1. dilithium cuprate (space group Immm, #71): HSE06 calculated energy gap 3.5 eV